Calculated properties

formula  space group  method  result
tetragonal NaZn2InTe4  #121  r²SCAN+rVV10  bulk modulus B 38 GPa
triclinic CsHS2O7  #2  r²SCAN+rVV10  net spin moment 0.00 Bohr magnetons per atom
tetragonal RhAg8  #139  DFT (r2SCAN)  net spin moment 0.00 Bohr magnetons per atom
monoclinic Th2C2Te  #15  DFT (r2SCAN)  bulk modulus B 91 GPa